Compound  Theory  Carbon-hydrogen distance in the activated complex (bond being broken) [Å]  Transition-state imaginary-mode wavenumber with immobile slab atoms, sign dropped [cm^-1]  net QTAIM charge on the adsorbate in the transition state [e]  Zero-point energy contribution to the forward activation barrier [eV]
surface reaction CHNH_ads → CNH_ads + H_ads on Al3Sc(111), Al/Sc termination  rev-vdW-DF2  1.76  721  -2.01  -0.19